{"compound": "N_O substitutional defect near the Al₂O₃/GaN(0001) interface", "system": "1.1 Å into the amorphous Al2O3 from interface 1, the Ga face, (0001), of GaN against Al2O3, at a site bonded to 2 Al + 1 Ga, Fermi level at the VBM of GaN, against N2 molecules and O2 molecules", "method": "HISS", "remark": "one site in one model; includes a wider rearrangement of the stack; not checked against measurements", "defect formation energy E_f for q = +4 [eV]": 3.03}
{"compound": "Rh(cyclo[CH2CH2CHCHCH2CHCHCH])(EtCp) adsorbed on Rh(100)", "method": "optB88-vdW//rev-vdW-DF2", "remark": "the same calculation in rev-vdW-DF2 missed its lab check; a bond is so stretched that an adsorbate may be little more than its pieces", "formation energy relative to Rh(s), CH₄(g) and H₂(g) [eV]": 11.72}
{"compound": "P on In's site near the interface of Al2O3 on In-terminated InP(001)", "system": "3.0 Å into the InP from interface 1, the upper cation-terminated (001) face of InP against Al2O3, at a site bonded to 4 P, Fermi level at the VBM of InP, against black P and tetragonal In", "method": "HISS", "remark": "one site in one model; a hybrid's energy for a metal is a doubtful reference; not checked against measurements", "defect formation energy E_f for q = +1 [eV]": 2.10}
{"compound": "O interstitial in 1:1:2 (In:Ga:Zn) amorphous In-Ga-Zn oxide", "system": "at a site where it rests at charge 0 as a peroxide ion, with O bonded to In at 2.17 Å, Zn at 2.25 Å, In at 2.31 Å, and O bonded to Zn at 1.95 Å, In at 2.12 Å, Fermi level at the conduction band minimum, against ½O2", "method": "DFT-HSE06", "remark": "a learned potential made the glass; not checked against measurements, and a related check on crystals missed; a single hole may be bound too weakly; one site in one model", "E^f (q = -1) [eV]": 0.15}
{"compound": "AlHF adsorbed on Al-terminated Ni2Al3(10-11)", "method": "optB88-vdW//rev-vdW-DF2", "remark": "the same calculation in rev-vdW-DF2 missed its lab check", "formation energy with respect to solid Al and gas-phase HF [eV]": -2.40}
{"compound": "O interstitial close to the Si(001)/SiO₂ interface", "system": "1.3 Å into the Si from interface 1, bonded to 2 Si at charge 0, Fermi level at the VBM of Si, against O2 molecules", "method": "DFT-r2SCAN", "remark": "one site in one model; the defect moves or rebonds away from this site; not checked against measurements", "defect formation energy E_f for q = 0 [eV]": -4.18}
{"compound": "interstitial O near the interface of HfO2/SiO2 on Si(001)", "system": "0.6 Å into the Si from interface 1, the upper (001) face of Si against SiO2, bonded to 2 Si at charge 0, bonded to 2 Si at charge -2, Fermi level at the VBM of Si, against O2 molecules", "method": "DFT-HSE06", "remark": "one site in one model; its rebonding leaves an atom further out short of a bond; not converged with the cell's size; its depth differs with its charge; not checked against measurements", "defect formation energy E_f for q = -1 [eV]": -0.86}
{"compound": "Al_Zr near the a-ZrO₂/a-Al₂O₃ interface", "system": "2.7 Å into the amorphous ZrO2 from interface 1, at a site bonded to 8 O, Fermi level at the VBM of amorphous ZrO2, against fcc Al and hcp Zr", "method": "DFT-HSE06", "remark": "one site in one model; includes a wider rearrangement of the stack; a hybrid's energy for a metal is a doubtful reference; not checked against measurements", "defect formation energy E_f for q = +1 [eV]": 2.54}
{"compound": "CH₃CC on Al-terminated D0₂₃-ZrAl₃(110)", "method": "r2SCAN+rVV10//rev-vdW-DF2", "remark": "the same calculation in rev-vdW-DF2 missed its lab check", "formation energy relative to CH₄(g) and H₂(g) [eV]": 4.01}
{"compound": "HfO₂/GaAs(110) interface with a nearby oxygen vacancy", "system": "0.8 Å into the amorphous HfO2 from interface 1, the upper (110) face of GaAs against HfO2, at a site bonded to 1 Ga + 2 Hf, Fermi level at the VBM of GaAs, against O2 molecules", "method": "DFT-r2SCAN", "remark": "one site in one model; not checked against measurements", "defect formation energy E_f for q = +1 [eV]": 5.71, "defect formation energy E_f for q = 0 [eV]": 5.23}
{"compound": "an O vacancy near the interface of SiO2 on the polar faces of Al0.25Ga0.75N", "system": "1.4 Å into the amorphous SiO2 from interface 1, the metal face, (0001), of Al0.25Ga0.75N against SiO2, at a site bonded to 1 Ga + 2 Si, Fermi level at the VBM of Al0.25Ga0.75N, against O2 molecules", "method": "DFT-HSE06", "remark": "one site in one model; includes a wider rearrangement of the stack; the carrier is trapped on other atoms nearby; not converged with the cell's size; not checked against measurements", "defect formation energy E_f for q = +1 [eV]": 2.07}
{"compound": "O at an interstitial site near the interface between the MoS₂ monolayer and its amorphous HfO₂ overlayer", "system": "0.4 Å into the monolayer MoS2 from interface 1, bonded to 3 Hf at charge +1, bonded to 3 Hf at charge -2, Fermi level at the VBM of monolayer MoS2, against O2 molecules", "method": "HSE06+D3(BJ)", "remark": "one site in one model; the defect moves or rebonds away from this site; its depth differs with its charge; not checked against measurements", "defect formation energy E_f for q = +1 [eV]": -0.15}
{"compound": "Ti(CH₃) adsorbed on the Si/Ti-terminated Ti₅Si₃(0001) surface", "method": "r2SCAN+rVV10//rev-vdW-DF2", "remark": "the same calculation in rev-vdW-DF2 missed its lab check; run without spin, with rev-vdW-DF2's change with spin added; the program warned about an electronic state", "formation energy relative to Ti(s), CH₄(g) and H₂(g) [eV]": -0.23}
{"compound": "an interstitial O2 molecule in amorphous Ga-Zn oxide (Ga:Zn = 5:1)", "system": "mean over sites beside voids, Fermi level at the conduction band minimum, against O2 gas", "method": "DFT-HSE06", "remark": "a learned potential made the glass; not checked against measurements, and a related check on crystals missed; without dispersion", "E^f (q = 0) [eV]": 1.18, "E^f (q = -1) [eV]": 0.06, "E^f (q = -2) [eV]": -0.83}
{"compound": "an interstitial O2 molecule in amorphous In-Ga-Zn oxide (In:Ga:Zn = 1:4:1)", "system": "at a site beside a void where it rests at charge 0 as a triplet O2 molecule, with O bonded to no metal, and O bonded to In at 2.50 Å, Fermi level at the conduction band minimum, against O2 gas", "method": "HSE06 (relaxed in HSE06)", "remark": "a learned potential made the glass; not checked against measurements, and a related check on crystals missed; without dispersion; one site in one model", "E^f (q = 0) [eV]": 1.46, "E^f (q = -1) [eV]": 0.43, "E^f (q = -2) [eV]": -0.43}
{"compound": "CH₂C(CH₂)NH₂ on the Ni/Si-terminated NiSi(010) surface (b < a < c setting)", "method": "RPBE//rev-vdW-DF2", "remark": "the same calculation in rev-vdW-DF2 missed its lab check", "formation energy relative to CH₄(g), NH₃(g) and H₂(g) [eV]": 3.00}